Calculated properties

CuO (P4_2/mmc, #131), substitutional N impurity at the O site, site fraction 1/16 | PBEsol | DOS within ~0.4 eV of EF 0.538 states/eV per atom
Hf4CN3 (C2/m, #12) | WC | DOS within ~0.4 eV of EF 0.257 states/eV per atom
GaGe2SbTe5 (P3m1, #156), neutral F interstitial defect, supercell of 36 atoms | LDA | DOS within ~0.4 eV of EF 0.339 states/eV per atom
AgPtSr2As2 (P-6m2, #187), substitutional Mg impurity at the Ag site, site fraction 1/4 | PBEsol (remark: doubtful) | DOS within ~0.4 eV of EF 0.268 states/eV per atom
Zr6CN5 (P-3m1, #164) | PBEsol | DOS within ~0.4 eV of EF 0.300 states/eV per atom
AlZr2C MAX phase (P6_3/mmc, #194) | PBEsol | DOS within ~0.4 eV of EF 0.406 states/eV per atom
NiSe2 (Pa-3), neutral Ni vacancy, 24-atom cell | PBE | DOS within ~0.4 eV of EF 0.604 states/eV per atom
AuNi (R-3m, #166), neutral Ni monovacancy, supercell of 32 atoms | PBE (remark: doubtful) | DOS within ~0.4 eV of EF 1.126 states/eV per atom | spin polarization near the Fermi level -53.63 % | net spin magnetisation per cell 6.721 μ_B
CoScTe (P-43m, #215) | PBEsol (remark: doubtful: the average over energy may be far from the value at the Fermi level itself, and can even change the other way) | DOS within ~0.4 eV of EF 0.607 states/eV per atom
BiInSr4 (P4mm, #99) | r2SCAN (remark: doubtful) | DOS within ~0.4 eV of EF 0.669 states/eV per atom
Au, neutral single vacancy, supercell of 27 atoms | PBEsol (remark: doubtful) | DOS within ~0.4 eV of EF 0.256 states/eV per atom
SnAl3 (I4/mmm, #139), neutral Sn monovacancy, supercell of 32 atoms | r2SCAN | DOS within ~0.4 eV of EF 0.405 states/eV per atom